Computed values

HISS run on Sc3In3AlGaN8 (space group P2/m) (remark: doubtful: it includes the strain energy of another functional's geometry) finished: excess enthalpy over a mechanical mixture of P2/m Sc3In3Ga2N8 and P2/m Sc3In3Al2N8 = -0.020 meV/atom